DFT results

Mn6Ti8O25 (space group #221) / r²SCAN+rVV10 / net magnetization 0.0 μ_B/atom
ScTa5O14 (space group #5) / DFT (r2SCAN) / net magnetization 0.0 μ_B/atom
Rh5Cd2B2As (space group #127) / DFT (LDA) / net magnetization 0.0 μ_B/atom
Sc2Mg7 (space group #160) / DFT (r2SCAN) / net magnetization 0.0 μ_B/atom
Al2Nb6O11 (space group #164) / HSEsol / net magnetization 0.0 μ_B/atom
Al (space group #8) / DFT (r2SCAN) / net magnetization 0.0 μ_B/atom
Sr7Mg4Cd13As16 (space group P3m1) / r²SCAN+rVV10 / net magnetization 0.0 μ_B/atom
Hf3CuBe5 (space group #189) / DFT (r2SCAN) / net magnetization 0.0 μ_B/atom
CsK2SiF7 (space group #127) / r²SCAN+rVV10 / net magnetization 0.0 μ_B/atom
Ag7BiCu8Al16S32 (space group #35) / DFT (r2SCAN) / net magnetization 0.0 μ_B/atom
CsRu4Ge3 (space group #123) / r²SCAN+rVV10 (remark: the magnetic order is undecided) / net magnetization 0.3 μ_B/atom
Pb26HgS27 (space group #225) / r²SCAN+rVV10 / net magnetization 0.0 μ_B/atom
Ta5S2 (space group #139) / r²SCAN+rVV10 / net magnetization 0.0 μ_B/atom
TlLaMgTeO6 (space group #129) / r²SCAN+rVV10 / net magnetization 0.0 μ_B/atom
Rb2Mg7Mo12O32 (space group #164) / DFT (r2SCAN) / net magnetization 0.0 μ_B/atom
AgTaS3 (space group Pnma) / DFT (r2SCAN) / net magnetization 0.0 μ_B/atom
BaZr4Ti22Tc24 (space group #123) / DFT (r2SCAN) / net magnetization 0.0 μ_B/atom
CuGaGeSiP4 (space group Pc) / SCAN / net magnetization 0.0 μ_B/atom
AgIn3P2Te2 (space group #115) / HSE06+D3 / net magnetization 0.0 μ_B/atom
PtIn2O4 (space group #14) / r²SCAN+rVV10 / net magnetization 0.0 μ_B/atom
Sc3Ta2TlB8Bi (space group #156) / DFT (r2SCAN) / net magnetization 0.0 μ_B/atom
MoIr5Pt3 (space group #44) / DFT (r2SCAN) / net magnetization 0.0 μ_B/atom
Y2AlBN4 (space group I-4) / hybrid DFT (HSE06) / net magnetization 0.0 μ_B/atom
MgBeC (space group #194) / DFT (r2SCAN) / net magnetization 0.0 μ_B/atom